DFT results

compound  symmetry  system  functional  result
hexagonal PdTiGe  P-62m  -  N12  average DOS within approximately ±0.2 eV of the Fermi level 0.498 states/eV per atom
orthorhombic NiPtHf2  Amm2  -  r2SCAN+rVV10  average DOS within approximately ±0.2 eV of the Fermi level 0.531 states/eV per atom; mean Fermi speed 3.861 10⁵ m/s
Y3Ru2Pt  P4/mmm  on the lattice of Y3Ru2Ni  LDA  average DOS within approximately ±0.2 eV of the Fermi level 0.364 states/eV per atom
cubic AlIr2Ti  Fm-3m  -  PBEsol  average DOS within approximately ±0.2 eV of the Fermi level 1.219 states/eV per atom; mean Fermi speed 2.116 10⁵ m/s
hexagonal Ga2Zr6P  P-62m  -  r2SCAN  average DOS within approximately ±0.2 eV of the Fermi level 0.790 states/eV per atom
orthorhombic Ni2Si (dinickel silicide)  Pmmn  using the Ni2Ge cell parameters  HISS  average DOS within approximately ±0.2 eV of the Fermi level 0.203 states/eV per atom
rhombohedral CrVO2  R-3m  using the VMoO2 cell parameters  PBEsol+SOC  average DOS within approximately ±0.2 eV of the Fermi level 0.711 states/eV per atom; largest on-site spin moment 2.615 Bohr magnetons; maximum absolute site-resolved orbital moment m_orb 0.018 Bohr magnetons
HfSi2  P6422  -  r2SCAN  average DOS within approximately ±0.2 eV of the Fermi level 0.328 states/eV per atom
hexagonal TiAs (titanium arsenide)  P63/mmc  -  LAK  average DOS within approximately ±0.2 eV of the Fermi level 0.467 states/eV per atom
ZrZnAg  I4mm  -  mBEEF  average DOS within approximately ±0.2 eV of the Fermi level 0.846 states/eV per atom; mean Fermi speed 4.323 10⁵ m/s
Nb2RuMo4  R3m  -  HSE06  average DOS within approximately ±0.2 eV of the Fermi level 0.471 states/eV per atom
InBPAs  Pmm2  -  HSE06  average DOS within approximately ±0.2 eV of the Fermi level 0.175 states/eV per atom